Simulation summary

r2SCAN molecular dynamics run on initially bare Mo(100), then modified (added S: 10.1 per nm²), recoil ejection of Mo from the surface, kick along the outward normal to the Mo atom, which has 9 Mo-Mo and 4 Mo-S bonds to the surface and lies 1.56 Å below the highest atom, 0.79 nm² cell at 0 K, one trajectory after a recoil of 11.1 eV finished: Mo restoring force (t = 12.8 fs) = 5.22 eV/Å, Mo restoring force (t = 23.74 fs) = 4.05 eV/Å, Mo restoring force (t = 38.67 fs) = 1.42 eV/Å, Mo restoring force (t = 52.04 fs) = 1.71 eV/Å, Mo restoring force (t = 69.43 fs) = 1.84 eV/Å, Mo restoring force (t = 88.99 fs) = 1.67 eV/Å